CH$_3$CH(CH$_3$)C(CH$_3$)CH$_3$ adsorbed on the Al/Ru-terminated RuAl(110) surface by RPBE//rev-vdW-DF2 (remark: the same calculation in rev-vdW-DF2 missed its lab check; some starts fell apart, so it may be short-lived) -> formation energy (against CH4(g) and H2(g)) 5.60 eV
Ir(C2H4) adsorbed on Ir(100) by RPBE//rev-vdW-DF2 (remark: the same calculation in rev-vdW-DF2 missed its lab check) -> formation energy (against Ir(s), CH4(g) and H2(g)) 1.69 eV
H adatom on the Ru(0001) surface with an initial H areal density of 9.8 nm⁻², 1.02 nm² surface supercell by rev-vdW-DF2 (remark: this method missed its lab check on clean surfaces) -> formation energy (against H2(g)) -0.53 eV, change in adsorption energy from the clean surface (positive if weaker) 0.09 eV
O_i in amorphous InGaZnO$_4$ with a low mass density of 5.53 g/cm³, at a site where it rests at charge 0 as a peroxide ion, with O bonded to Zn at 2.06 Å, Ga at 2.28 Å, In at 2.38 Å, and O bonded to Zn at 2.01 Å, In at 2.19 Å, Fermi level at the conduction band minimum, against ½O2 by DD-PBE0 (remark: a learned potential made the glass; not checked against measurements, and a related check on crystals missed; a single hole may be bound too weakly; one site in one model) -> formation energy (charge -1) -0.57 eV
adsorbed SiH$_3$SiH$_2$ on Si-terminated NbSi$_2$(10$\bar{1}$2) carrying 9.1 pre-adsorbed Cl per nm², 1.53 nm² surface supercell by RPBE//rev-vdW-DF2 (remark: the same calculation in rev-vdW-DF2 missed its lab check on clean surfaces; the surface itself rearranges; the layer rearranges into a higher form than its reference, and a lower one may exist; an adsorbed state may be short-lived; the layer has a lower arrangement that the search missed; the search may have missed a lower arrangement of the layer; may include a further rebuilding of the surface) -> formation energy (against SiH4(g) and H2(g)) 1.05 eV
CCHCHCHO adsorbed on the Pt(111) surface by RPBE//rev-vdW-DF2 (remark: the same calculation in rev-vdW-DF2 missed its lab check) -> formation energy (against CH4(g), H2O(g) and H2(g)) 6.54 eV
atomic Ni adsorbed on Al-terminated NiAl(100) by rev-vdW-DF2 (remark: this method missed its lab check) -> formation energy (against Ni(s)) -0.21 eV
cyclo[C(CHCH)CHCHCHCH] adsorbed on Ni/Si-terminated NiSi(010) (axes b < a < c) by RPBE//rev-vdW-DF2 (remark: the same calculation in rev-vdW-DF2 missed its lab check) -> formation energy (against CH4(g) and H2(g)) 9.02 eV